## Mg1 O1, magnesium-site lead (PbMg), spin state with total moment 1 μB for defect charge +1 and 0 μB for defect charge 0
r2SCAN results
remark: such values missed their lab check
Franck–Condon energy EFC in final charge state +1, from the ground-state geometry of initial charge state 0: 1.09 eV
HR factor, q = +1, starting at the q = 0 geometry: 14
effective mode energy in charge state +1, one-dimensional +1/0 configuration coordinate: 76 meV
Franck–Condon energy EFC in final charge state 0, from the ground-state geometry of initial charge state +1: 1.16 eV
HR factor, q = 0, starting at the q = +1 geometry: 14
effective mode energy in charge state 0, one-dimensional +1/0 configuration coordinate: 79 meV

## transition state of the gas-phase protolysis Rh(EtCp)(CO)2 + CH3SH → Rh(CH3S)(CO)2 + EtCpH, singlet path; EtCpH: 1-ethylcyclopentadiene
ωB97X-D3(BJ) results
length of the Rh-C bond being cleaved: 2.33 angstrom
order of the breaking rhodium-carbon bond from Mayer analysis: 0.61
length of the H-S bond being cleaved: 1.66 angstrom
order of the breaking hydrogen-sulfur bond from Mayer analysis: 0.46
bond-forming Rh···S distance: 2.34 angstrom
MBO(Rh···S) for the bond being formed: 0.68

## Sn_Ga+F near the a-SiO2/a-InGaZnO4 interface (model 2), d_int = 3.9 Å (in a-InGaZnO4, from interface #1)
r2SCAN results
remark: one site in one model; its depth differs with its charge; not checked against measurements
fluorine binding energy with respect to interstitial F 7.0 Å into amorphous InGaZnO4 (positive = bound), Fermi level at the valence-band maximum of amorphous InGaZnO4: -0.04 eV

## rutile TiO2 (P42/mnm), Au on Ti's site, net spin 1 μB at charge 0 and 0 μB at charge -1, in a metastable form at charge 0 and -1
r2SCAN results
remark: one charge is never the lowest (negative U); depends on the cell's size; a lower state was found; this method missed its lab check
E(-/0) - E_VBM: 1.10 eV
E_CBM - E(-/0): 1.12 eV